[OFR2] InSb4Te7 in P-3m1, +0.8% biaxial strain in the (0001) plane: N(E) within ~0.4 eV of E_F = 0.255 states/eV per atom